Simulation summary

Formula, Space group, Theory, Bulk modulus [GPa]
C2Ni6SScTe, Pm, PET-OMat-S (machine-learned potential), 66
CdMgO8Zn6, Cm, SevenNet-l3i5 (machine-learned potential), 121